formula & system & theory & remark & result \\
\hline
initially bare Ru(10-10), after adsorbing 13.1 Cl per nm² & 0.92 nm² cell & r²SCAN+rVV10 & a rebuilt layer, which a real surface needn't reach; r2SCAN+rVV10's magnetism here may be an artefact & mean Bader charge before the modification (surface Ru bonded to 1 Cl of the added atoms) -0.03 e; mean Bader charge after the modification (surface Ru bonded to 1 Cl of the added atoms) 0.16 e; mean length of the intact back bonds to Ru before the modification (surface Ru bonded to 1 Cl of the added atoms) 2.643 Å; mean length of the intact back bonds to Ru after the modification (surface Ru bonded to 1 Cl of the added atoms) 2.642 Å \\
AlN & Ca dopant on an Al site next to a Ti dopant on an Al site (Ca_Al–Ti_Al), charge -1, spin 1/2, about Cs symmetry & HSE06 & - & net spin on all the Al atoms 0.05 electrons; net spin on all the Ca atoms 0.00 electrons; net spin on all the N atoms 0.07 electrons; net spin on all the Ti atoms 0.87 electrons \\
monoclinic ZrO2 & Se dopant on an O site (Se_O), on the O site with 4 Zr neighbours at a mean 2.21 Å, net spin 0 μB at charge +4 and 1 μB at charge +3, in a metastable form at charge +3 & HISS + one-dimensional multiphonon theory with HSE06 coupling & it has rearranged away from the named sites; one charge is never the lowest (negative U); the carrier changes its orbital on the way; the host also self-traps holes; the repulsion is overstated; depends on where the coupling is taken; such values missed their lab check badly, and real capture can be far faster & direct multiphonon capture cross-section at 300 K (hole capture at charge +3) 1.4e-24 cm² \\
borophosphosilicate glass with three B and two P to 14 Si (modelled as Si28B6P4O75) & reaction P=O + HCl → P(Cl)-OH of one molecule with one P=O bond, at one 1.45 Å bond picked as typical, with the attacked P bonded to O at 1.45, O at 1.56, O at 1.56 and O at 1.58 Å, and the double bond's O to 1 P & r²SCAN+rVV10 & not checked against measurements; the glass is a bond-switching model; includes a lasting rearrangement of the glass & energy of the molecule beside the bond before it reacts (relative to the free gas and the empty glass) -0.45 eV \\
gaseous Mo(C2H5)Cp(CO)3 & - & ωB97X-D3(BJ) & - & dipole moment 3.50 D \\
aqueous [Ga(C6H8N3O2)(H2O)3]²⁺ & octahedral, singlet, ligand bound by 1 amine N, 1 carboxyl O and 1 ring N, protonated at ring N; ligand, in any protonation state: L-histidinate & B3LYP-D4/C-PCM with 12 explicit outer waters & - & mean bond length from Ga to the ligand's carboxyl O 2.023 Å; mean bond length from Ga to the ligand's ring N 2.034 Å; mean bond length from Ga to the ligand's amine N 2.060 Å; mean bond length from Ga to water 2.013 Å; number of hydrogen bonds donated to the outer waters 8; number of hydrogen bonds accepted from the outer waters 3 \\
Mo(110)-(2×1)-O with O in threefold hollows at half-monolayer coverage & gain peak (mostly the N-H stretch of NH bonded to two Mo and N) in the infrared difference spectrum (after less before, reacting groups only, field normal to the surface, 20 cm-1 line width) of the step N2H4 → NHNH2* + H* (N2H4 dissociates at a bond to H), 1.1 nm² cell & r²SCAN+rVV10 & such values missed their lab check in r2SCAN+rVV10; the product may have lower forms & harmonic wavenumber 3384 cm-1 \\
titanium silicate model compound SiF3-OTi(OH)3 undergoing neutral Si–O hydrolysis in aqueous medium & 3 further explicit waters, in pure water, associative path & PBE0-D3(BJ)/SMD//B3LYP-D4 & this method missed its lab check; includes the metal's uptake of water; the metal may hold too few waters; forms with a further bridge, which can be much lower, were left out & Gibbs energy of the reactant complex relative to the separated reactants (25 °C) 7.0 kJ/mol; Gibbs energy of the first transition state relative to the separated reactants (Si-O forms and H transfer, 25 °C) 39.6 kJ/mol; Gibbs energy of the first intermediate relative to the separated reactants (adduct, 25 °C) 1.4 kJ/mol; Gibbs energy of the second transition state relative to the separated reactants (H transfer, 25 °C) 27.8 kJ/mol; Gibbs energy of the second intermediate relative to the separated reactants (adduct, 25 °C) 26.7 kJ/mol; Gibbs energy of the product complex relative to the separated reactants (25 °C) 10.1 kJ/mol \\